DFT results

EV93 gives a (110) film of Ta3Pt4 (about 7 Å thick, with Ti for the outermost Ta) a work function of 4.08 eV.
r2SCAN predicts that the (100) facet of ordered Hf₀.₅Ti₀.₅C [#59] (9.5-Å-thick slab) has a work function of 3.45 eV.
r2SCAN predicts that the (112̄0) facet of Cu₃Ag₂Pt [#160] (5.4-Å-thick slab) has a work function of 4.44 eV.
PBEsol+SOC predicts that a thin (0001)-oriented layer of Co₃Fe₂ (approximately 8 Å thick, {111} in cubic notation, with manganese replacing the outermost cobalt) has a work function of 3.76 eV.
PBEsol gives a thin (001)-oriented layer of AgMgBa (~9 Å thick, indexed on the ordered crystal's axes, outermost Ba replaced by Eu) a work function of 2.70 eV.
r2SCAN gives a (111) film of ThPb3 (about 11 Å thick, with In for the outermost Pb) (remark: doubtful) a work function of 3.73 eV.
MS1 predicts that P substituting for Se (site 1 of 3) in a sheet of Hf2PtS3Se3 (1 in 9) (remark: doubtful) has a work function of 5.90 eV.
LDA predicts that the (110) facet of Ga (gallium) [#63] (7.9-Å-thick slab) (remark: doubtful) has a work function of 4.00 eV. Experimentally, Ga (Cmce) has a work function of 4 eV.